DFT results

## As on Ga's site near the interface of Al2O3 on As-terminated In0.5Ga0.5As(001), 8.3 Å into the In₀.₅Ga₀.₅As from its upper (001) interface with Al₂O₃, arsenic-terminated (interface 1)
HSE06 results
remark: one site in one model; this method missed its lab check
thermodynamic charge transition level ε(+2/+1) referenced to the In₀.₅Ga₀.₅As valence band maximum: 0.21 eV
thermodynamic charge transition level ε(+1/0) referenced to the In₀.₅Ga₀.₅As valence band maximum: 0.44 eV